When NbNi4In in No. 129 is calculated with DFT (r2SCAN), the net spin moment is 0.0 μB/atom.
We ran DFT (r2SCAN) on Ti2Ni7 in No. 162 and found that its net spin moment is 0.1 μB/atom.
When CuF3 in No. 227 is calculated with DFT (r2SCAN), the net spin moment is 0.0 μB/atom.
We ran DFT (r2SCAN) on Sc2BiSb in No. 123 and found that its net spin moment is 0.0 μB/atom.
We ran r2SCAN+D4 on Sc2Al2Te5 in No. 194 and found that its net spin moment is 0.0 μB/atom.
When Zr7C6 in No. 166 is calculated with DFT (r2SCAN) (remark: the magnetic order is undecided), the net spin moment is 0.0 μB/atom.
When Cu11ZnGa4 in Cm is calculated with DFT (r2SCAN), the net spin moment is 0.0 μB/atom.
When ScCu24Al7 in Pm-3m is calculated with DFT (r2SCAN), the net spin moment is 0.0 μB/atom.